[DFT (r2SCAN)] CoV2S4 (C2/m), (100) facet, S-terminated, with S and V beneath: electron work function = 6.15 eV
[DFT (r2SCAN)] YZnAl (P63/mmc), (10-10) facet, ZnAl-terminated, with 2 Y beneath: electron work function = 4.74 eV
[DFT (r2SCAN)] TiCoPtZn (F-43m), (100) facet, terminated by half a layer of TiZn, with CoPt beneath: electron work function = 3.60 eV
[DFT (r2SCAN)] Rb3Au7 (Cmmm), (110) facet, terminated by half a layer of RbAu, with Rb beneath: electron work function = 2.57 eV
[r2SCAN+rVV10] Tb4Bi3 (I-43d), (211) surface, ending in Tb over Tb and Bi: electron work function = 2.77 eV
[DFT (r2SCAN)] ScPd2Zn3 (P6/mmm), (0001) facet, ScPd2-terminated, with 3 Zn beneath: electron work function = 4.30 eV
[DFT (r2SCAN)] Pt4Zn3Al (I4/mmm), (101) surface, ending in half a plane of Pt over Zn and Pt: electron work function = 4.76 eV
[DFT (r2SCAN)] CaPt4Au (F-43m), (100) facet, terminated by half a layer of Au, with 2 Pt beneath: electron work function = 5.08 eV
[DFT (r2SCAN)] BaAu5 (P6/mmm), (0001) facet, terminated by 3 Au, with BaAu2 beneath: electron work function = 4.67 eV
[DFT (r2SCAN)] LaYCuSi3 (Fmmm), (111) facet, CuSi-terminated, with LaY beneath: electron work function = 3.58 eV
[DFT (r2SCAN)] dicobalt boride (Fddd), (001) facet, terminated by 2 Co, with Co beneath: electron work function = 4.69 eV
[DFT (r2SCAN)] nickel monogermanide (P63/mmc), (0001) facet, Ni-terminated, with Ge beneath: electron work function = 4.49 eV
[DFT (r2SCAN)] Ba6Ge5N2 (Pmmn), (011) facet, Ge-terminated, with Ge and BaGe beneath: electron work function = 2.96 eV
[DFT (r2SCAN)] Y4IrIn (F-43m), (100) facet, terminated by 2 Ir, with 2 Y beneath: electron work function = 3.35 eV
[DFT (r2SCAN)] A15 V3Ge (Pm-3n), (100) surface, ending in V2Ge over V: electron work function = 4.45 eV
[DFT (r2SCAN)] Mg13Al14 (Im-3m), (310) facet, Mg-terminated, with Mg2Al2 beneath: electron work function = 3.72 eV